compound & symmetry & system & theory & remark & result \\
\hline
SiGe3 & P-4m2 & +3.6% biaxial strain in the (001) plane, other dimensions held & LDA & - & minimum optical phonon frequency ω_min at the Γ point (imaginary modes negative) 94.66 cm⁻¹ \\
Ge1 Si1 & No. 194 & - & r²SCAN & - & minimum optical phonon frequency ω_min at the Γ point (imaginary modes negative) 105.3 cm⁻¹ \\
alpha-Ti & P63/mmc & - & vdW-DF-C09 & - & minimum optical phonon frequency ω_min at the Γ point (imaginary modes negative) 126.7 cm⁻¹ \\
F1 Ge2 N1 & No. 31 & - & LDA & doubtful & minimum optical phonon frequency ω_min at the Γ point (imaginary modes negative) 42.67 cm⁻¹ \\
columbium carbide & No. 187 & - & PBEsol & - & minimum optical phonon frequency ω_min at the Γ point (imaginary modes negative) 505.3 cm⁻¹ \\
C1 Ge1 Pb1 Si1 & No. 156 & - & PBEsol & - & minimum optical phonon frequency ω_min at the Γ point (imaginary modes negative) 49.26 cm⁻¹ \\
VMoN2 & P-6m2 & +1% biaxial strain in the (0001) plane & PBEsol & - & minimum optical phonon frequency ω_min at the Γ point (imaginary modes negative) 148.8 cm⁻¹ \\
GeSSe & P3m1 & - & r2SCAN+rVV10 & - & minimum optical phonon frequency ω_min at the Γ point (imaginary modes negative) 150.5 cm⁻¹ \\
chalcopyrite-type zinc tin antimonide & - & +0.8% uniaxial strain parallel to [001] & BLYP+D3 & doubtful: the differences between the cells may be largely numerical noise or rounding & minimum optical phonon frequency ω_min at the Γ point (imaginary modes negative) 47.40 cm⁻¹ \\
rutile-type zinc(II) fluoride & - & - & LDA & - & minimum optical phonon frequency ω_min at the Γ point (imaginary modes negative) -46.05 cm⁻¹ \\
Ge3 O8 Ti1 & No. 71 & constrained to the TiSi3O8 lattice & PBE & - & minimum optical phonon frequency ω_min at the Γ point (imaginary modes negative) -80.33 cm⁻¹; ε∞ (isotropic average) 4.753 \\
zirconium(IV) selenide & No. 164 & - & MACE-MPA-0+D3(BJ) (machine-learned potential) & - & minimum optical phonon frequency ω_min at the Γ point (imaginary modes negative) 132.1 cm⁻¹ \\
Al1 As3 Ga3 Sb1 & No. 156 & - & PET-OMat-S (machine-learned potential) & - & minimum optical phonon frequency ω_min at the Γ point (imaginary modes negative) 40.11 cm⁻¹ \\
Ge2 Nb1 Sn1 & No. 115 & - & MACE-MPA-0 (machine-learned potential) & - & minimum optical phonon frequency ω_min at the Γ point (imaginary modes negative) 20.71 cm⁻¹ \\
As4 Os1 Ru1 & No. 10 & - & PBE & - & minimum optical phonon frequency ω_min at the Γ point (imaginary modes negative) 128.9 cm⁻¹ \\
Sr2PbSnO6 & P4/mmm & - & SevenNet-0 (machine-learned potential) & - & minimum optical phonon frequency ω_min at the Γ point (imaginary modes negative) -85.38 cm⁻¹ \\